| compound | symmetry | case | theory | result | measured |
|---|---|---|---|---|---|
| LiMnSb | P4/nmm | - | r2SCAN+rVV10 | largest site-resolved magnetic moment 4.00 μB; volume magnetization μ$_{0M}$ 0.00 T; energy of the lowest non-ferromagnetic order relative to the ferromagnetic state -318 meV per magnetic atom | - |
| CsFeO$_{6}$Pb$_{2}$ | Pm | - | r2SCAN+U | calculated smallest direct gap 1.57 eV | - |
| CrO$_{4}$Os | P2$_{1}$/c | - | r2SCAN+U | largest site-resolved magnetic moment 2.35 μB; volume magnetization μ$_{0M}$ 0.00 T; unsigned degree of spin polarisation at E$_{F}$ 0.0 % | - |
| BiLuSTe$_{2}$ | Pnma | - | r2SCAN+D4 | average volume per atom 29 A^3/atom | - |
| CsPF6 | Fm-3m | - | r2SCAN0 | formation energy from the elements -3.1 eV/atom | - |
| Zr2HgS | R-3m | - | HSE06 | calculated band-gap energy 0.0 eV | - |
| LuO$_{6}$PbSrTa | R3 | - | HSE06 | calculated smallest direct gap 4.92 eV | - |
| Br$_{5}$Cs$_{2}$SrTl | C2 | - | r2SCAN | magnetization M 0.0 μ_B/atom | - |
| CoGaH$_{2}$Lu | P-6m2 | - | r2SCAN+rVV10 | density 9.04 g/cm³; energy above the convex hull of competing phases 143 meV/atom; cohesive energy E$_{c}$ 3.88 eV/atom; electronic DOS g(E$_{F}$) 0.36 per eV per atom | - |
| F$_{3}$Hg$_{3}$O$_{2}$Tl | Cm | - | r2SCAN+rVV10 | density 10.05 g/cm³; cohesive energy E$_{c}$ 2.61 eV/atom | - |
| HMgPd$_{2}$ | P6$_{2}$22 | - | r2SCAN | formation energy from the elements -0.4 eV/atom | - |
| CuF$_{6}$GaTl$_{2}$ | I4/mmm | no spin | r2SCAN+U | calculated smallest direct gap 1.92 eV | - |
| Al$_{2}$EuLaO$_{6}$ | Fm-3m | - | r2SCAN | average volume per atom 11 A^3/atom | - |
| Ba2LaSbO6 | Fm-3m | - | r2SCAN | density 6.44 g/cm³; energy above the convex hull of competing phases 9 meV/atom; cohesive energy E$_{c}$ 5.61 eV/atom | - |
| CoCsCuF$_{7}$ | Pc | - | r2SCAN+U | density 4.45 g/cm³ | - |
| BiK$_{2}$O$_{6}$Ta | R-3m | - | HSE06 | calculated smallest direct gap 1.12 eV | - |
| AlCrCu$_{2}$Ni$_{4}$ | I4/mmm | - | PBE | largest site-resolved magnetic moment 2.54 μB; volume magnetization μ$_{0M}$ 0.39 T; unsigned degree of spin polarisation at E$_{F}$ 69 %; energy of the lowest non-ferromagnetic order relative to the ferromagnetic state 113 meV per magnetic atom | - |
| NiAs-type chromium(II) telluride | P6$_{3}$/mmc | - | PBE | magnetization M 1.9 μ_B/atom | saturation moment per atom 1.25 μB |
| brannerite-type manganese(II) metavanadate | C2/m | gap: HSE06, wavelength: 589, thickness: 500 | r2SCAN+U with independent particles and HSE06's gap | high-frequency dielectric constant ε$_{∞}$ in the independent-particle approximation 6.03 | - |
| Ga$_{3}$IrLi | R-3m | - | PBE | formation energy from the elements -0.3 eV/atom | - |
| NaHS | P21/m | gap: HSE06, wavelength: 589, thickness: 500 | r2SCAN+rVV10 | calculated Kane energy at the minimum direct band gap 3.14 eV | - |
| PdZn | P213 | - | PBE | magnetization M 0.0 μ_B/atom | - |
| Br$_{6}$TiV | P4$_{2}$/m | - | a test of r2SCAN+U+rVV10's magnetic order (no splitting calculated) | HSE06 mean altermagnetic band splitting 0.000 eV | - |
| InLi$_{2}$Nd | Fm-3m | - | r2SCAN | bulk modulus 43 GPa | - |